K4AuBr2Cl in P2/m, on the lattice of Rb4AuBr2Cl by RS-DDH => theoretical Eg^dir 5.264 eV
Y2ScInN4 in P4/mmm, -1.5% biaxial strain in the (001) plane, other dimensions held by M06-2X => theoretical Eg^dir 4.424 eV